Computed values

Ba$_2$S$_5$O (No. 5); DFT-PBEsol (remark: doubtful: it relaxed to a cell whose proportions differ from the given one's by over 8%); direction-averaged optical dielectric constant 5.110; n$_{avg}$ (long-wavelength limit, mean over directions) 2.260
Li$_3$Lu$_3$SeS$_5$ (No. 8); DFT-PBEsol; direction-averaged optical dielectric constant 6.469; n$_{avg}$ (long-wavelength limit, mean over directions) 2.543